Simulation summary

crystal, space group, method, result
CuNa2O2Tl, I4/mmm, r2SCAN+rVV10, calculated band gap 0.30 eV
"Al2O3: α-Al2O3 with 1 Al, 1 F and 2 N added, and 3 O removed, in charge state +2, structure 463c47", -, PBEsol, net change in energy since the start -0.09 eV